Calculated properties

## Cu (copper) (space group Fm-3m), in uniaxial strain normal to (110), lateral lattice held
RPBE results
remark: past the first instability in r2SCAN
Cauchy stress at 15% tensile strain: 14.5 GPa
Cauchy stress at 15.8% tensile strain: 14.8 GPa
Cauchy stress at 16.5% tensile strain: 15.0 GPa
Cauchy stress at 17.2% tensile strain: 15.2 GPa
Cauchy stress at 18% tensile strain: 15.4 GPa
Cauchy stress at 18.8% tensile strain: 15.6 GPa